Simulation summary

Compound & Symmetry & System & Method & Remark & Result & experiment \\
\hline
YNi$_{2}$Ga$_{2}$C & I4/mmm & - & vdW-DF-C09 & - & computed E$_{g}$ 0.0 eV & - \\
Ti3C2Ge & P63/mmc & +2.4% biaxial strain in the (0001) plane & DFT-PBE & - & a 3.171 Å; cell length c 17.68 Å; mass density 5.184 g cm⁻³; mean nearest-neighbour distance 2.245 Å; shortest C–neighbor distance in the first coordination shell 2.116 Å; first-shell C bond distance (max.) 2.230 Å & unstrained Ti3C2Ge (312 MAX phase, P63/mmc): density 5.6 g/cm³; unstrained Ti3C2Ge (MAX phase, P63/mmc): a = 3.08, c = 17.76 Å \\
Sc2GaAlN4 & R3m & at 6 GPa & DFT-PBE & - & m$_{e}$* 0.38 m0 & - \\
wurtzite gallium(III) arsenide & - & - & MACE-MPA-0+D3(BJ) (machine-learned potential) & - & lowest optical-branch frequency at the BZ center (negative for an imaginary mode) 67.71 1/cm & - \\
HgAl$_{2}$S$_{4}$ & I$\bar{4}$ & - & AM05 & - & computed E$_{g}$ (direct) 2.163 eV & - \\
perovskite InCrO$_{3}$ & - & - & hybrid DFT (HSE06) & not the ground state & computed E$_{g}$ 2.8 eV & - \\
MnNiAlSn & F$\bar{4}$3m & - & PW91 & - & net spin moment 0.9 μ_B/atom & - \\
Sc2AlBi3 & P-6m2 & - & PET-OMat-S (machine-learned potential) & doubtful: it relaxed to a cell whose proportions differ from the given one's by over 8% & C$_{11}$ 52.10 GPa; C$_{12}$ 38.59 GPa; C$_{13}$ 46.05 GPa; C$_{33}$ 59.33 GPa; C$_{44}$ -16.67 GPa & - \\
wurtzite cadmium(II) sulfide & P6$_{3}$mc & -2.4% biaxial strain in the (11-20) plane & WC & - & computed E$_{g}$ (direct) 1.057 eV & unstrained CdS (wurtzite, P63mc): band gap 2.5 eV \\
niobium disulphide (NbS$_{2}$) & P$\bar{3}$m1 & at 8 GPa & DFT (LDA) & - & density of states within about 0.2 eV of the Fermi energy 0.465 states/eV per atom; average Fermi velocity 5.626 10⁵ m/s & - \\
MgTi$_{4}$O$_{8}$ & R$\bar{3}$m & +0.8% biaxial strain in the (0001) plane & DFT (r2SCAN) & - & out-of-plane strain ε$_{⊥}$ for the (0001) orientation -0.572 % & - \\
WMoS4 & - & sheet, -2% uniaxial strain in its plane, at right angles to a shortest lattice vector & DFT-PBE & doubtful & direction-averaged hole mass m$_{h}$ (harmonic mean) 0.523 m0 & - \\
Cd$_{5}$S$_{3}$SeTe & Imm2 & - & DFT (r2SCAN) & - & m$_{e}$* 0.12 m0 & - \\
PtPbSTe & R3m & - & MACE-MPA-0 (machine-learned potential) & - & atomic volume 24 Å³ per atom & - \\
Cr3TiN & R-3m & - & DFT (LDA) & - & density of states within about 0.4 eV of the Fermi energy 1.349 states/eV per atom; largest local spin magnetic moment μ$_{spin}$ 0.007 μ_B & - \\
Mo$_{6}$GaAs & Pm$\bar{3}$ & on the lattice of Mo6GaSb & DFT (r2SCAN) & - & computed E$_{g}$ 0.0 eV & - \\